## orthorhombic ZrTi$_2$VC$_4$ (No. 47), (001)-plane biaxial strain: -3.6%
PBEsol results
DOS within ~0.2 eV of E$_F$: 0.305 states/eV per atom

## rhombohedral Ru$_{3}$CoTiSi$_{10}$ (R3m)
AM05 results
DOS within ~0.4 eV of E$_F$: 0.420 states/eV per atom

## YSc2InN4 (P4mm)
PBE results
V/N: 12.8 Å³ per atom

## rutile GeO2 (P42/mnm), +3.38% shear strain between [110] and [001]
rigid-ion Morse (force field) results
total energy per atom referenced to zero strain: 5.675 meV per atom
tangential stress: 5.730 GPa

## HFeSe2 (Pnnm), +4.5% biaxial strain in the (100) plane
PBEsol results
DOS within ~0.2 eV of E$_F$: 0.411 states/eV per atom
spin polarization near the Fermi level: 22.96 %
highest spin moment of any atom: 0.846 Bohr magnetons

## trigonal HfZrTiO$_6$ (No. 156)
MACE-MPA-0 (machine-learned potential) results
lowest Γ-point phonon frequency excluding acoustic modes (imaginary reported as negative): -90.15 cm^-1

## monoclinic YScSi$_2$O$_7$ (No. 5), uniaxial [100] strain of +1%
PBEsol results
V/N: 12.2 Å³ per atom

## tetragonal ordered BeS$_{0.8}$Se$_{0.2}$ (No. 119)
PET-OMAD-S (machine-learned potential) results
elastic constant C$_{44}$: 74.90 GPa
isotropic Poisson ratio (VRH): 0.225
longitudinal sound velocity v$_l$ (polycrystalline): 7.688 km s⁻¹
polycrystalline shear wave velocity: 4.578 km s⁻¹
Debye temperature from elastic constants: 616.1 K